At the DFT-r2SCAN level, Ti6AuSn (space group Pm-3, cubic) shows a ΔEf of -0.4 eV per atom.
At the DFT-r2SCAN level, Sr2Au5Si3 (space group Ibam, orthorhombic) shows a ΔEf of -0.5 eV per atom.
At the r²SCAN+rVV10 level, Na2Ce2USe6 (space group C2/m, monoclinic) shows a ΔEf of -1.8 eV per atom.
At the DFT-r2SCAN level, LaNiRhGaSn (space group P4/nmm) shows a ΔEf of -0.7 eV per atom.